{"formula": "Hf3Zr3FeSb2", "sg": "P-62m", "xc": "PBEsol+DMFT", "max. long-lived d moment (PM state) [Bohr magnetons]": 0.407, "largest unscreened (instantaneous) d-shell local moment [Bohr magnetons]": 1.789, "ratio of the quasiparticle effective mass to the band mass": 1.132}
{"formula": "TlRbLa2O4", "sg": "P-6m2", "xc": "evGW@r2SCAN", "theoretical band-gap energy [eV]": 3.6}
{"formula": "tetragonal Al2 As1 Ga1 P2", "sg": "I4mm, tetragonal", "case": "(110) in-plane biaxial strain of +1.5%", "xc": "WC", "density of electronic states g(E) within roughly 0.2 eV on either side of the Fermi level [states/eV per atom]": 0.444}
{"formula": "orthorhombic Mo1 Si3 Ti4", "sg": "Cmmm, orthorhombic", "case": "2 GPa", "xc": "LAK", "density of electronic states g(E) within roughly 0.2 eV on either side of the Fermi level [states/eV per atom]": 0.787}
{"formula": "monoclinic Bi1 In2 Sb1", "sg": "P21/m, monoclinic", "case": "(100) in-plane biaxial strain of -0.75%", "xc": "GGA-PBEsol", "lattice parameter a [Å]": 4.880, "unit-cell edge length b [Å]": 4.837, "cell parameter along the c axis [Å]": 9.602, "density [g/cm^3]": 8.212, "average nearest-neighbor distance [Å]": 3.038, "minimum first-shell coordination distance d_min of Sb [Å]": 3.016}
{"formula": "orthorhombic MgSiN2", "sg": "Pna21", "case": "+1.6% uniaxial strain along [001]", "xc": "TASK", "mh* (harmonic average over directions) [m_e]": 1.453}
{"formula": "ruthenium", "case": "under uniaxial strain of +1.5% in the [11-20] direction", "xc": "r²SCAN", "lattice parameter a [Å]": 2.711, "cell parameter along the c axis [Å]": 4.252, "density [g/cm^3]": 12.29, "average nearest-neighbor distance [Å]": 2.639, "minimum first-shell coordination distance d_min of Ru [Å]": 2.639, "distance from ruthenium to the furthest atom in its first coordination sphere [Å]": 2.749, "experiment": "unstrained Ru (cph, P63/mmc): density = 12.45 g/cm³ (293 K); unstrained Ru (hex, P63/mmc): a = 2.7 Å"}
{"formula": "hexagonal C2 Ga1 Ge1 V4", "sg": "P-6m2, hexagonal", "xc": "MACE-MPA-0 (machine-learned potential)", "elastic constant C44 [GPa]": 106.7, "VRH Poisson's ratio": 0.273, "polycrystalline longitudinal sound velocity [km/s]": 6.832, "S-wave velocity of the polycrystalline material [km/s]": 3.816, "ΘD (elastic) [K]": 554.7}
{"formula": "CdSbP", "sg": "C2", "xc": "PET-OMat-S (machine-learned potential)", "VRH shear modulus G [GPa]": 17.61, "Hill-averaged Young's modulus [GPa]": 44.35, "VRH Poisson's ratio": 0.259, "polycrystalline longitudinal sound velocity [km/s]": 3.194, "S-wave velocity of the polycrystalline material [km/s]": 1.821, "ΘD (elastic) [K]": 199.3}
{"formula": "Cr2In2C", "sg": "P63/mmc", "case": "on the lattice of Mo2In2C", "xc": "GGA-PBEsol", "total magnetic moment per atom [μB per atom]": 0.4}
{"formula": "monoclinic Al1 B1 N4 Sc2", "sg": "Pm, monoclinic", "case": "constrained to the Ga2AlBN4 lattice", "xc": "GGA-PBEsol", "conduction-band effective mass [m_e]": 0.54}
{"formula": "zinc blende gallium nitride", "sg": "F-43m, cubic", "case": "under uniaxial strain of +1.6% in the [110] direction", "xc": "HSE", "theoretical minimum vertical band gap [eV]": 2.939, "mh* (harmonic average over directions) [m_e]": 0.422, "strain energy [meV per atom]": 2.623, "longitudinal stress in uniaxial tension (+) or compression (−) [GPa]": 4.667, "experiment": "unstrained GaN (wurtzite, P63mc): hole mass = 0.8 m_e (approximate); unstrained GaN (zincblende, F-43m): band gap = 3.24 eV (300 K, direct)"}